Within HSE06+D3, ZrS3 (Cmcm, orthorhombic) (at 3 gigapascals) is found to have a maximum distance from Zr to its first-shell neighbors of 2.666 Å and a (V − V0)/V0 of -7.300 %. Within SevenNet-0 (machine-learned potential), SnCdPb6Te8 (P2/m, monoclinic) (remark: without LO-TO splitting) is found to have a highest optical phonon frequency at Γ of 123 cm⁻¹. Within DD-r2SCANH, Pb2HgS2Br2 (C2/m) is found to have a calculated lowest direct bandgap of 3.299 eV. Co2Si (Fm-3m) was studied in AM05, where its magnetic moment equals 0.20 Bohr magnetons per atom.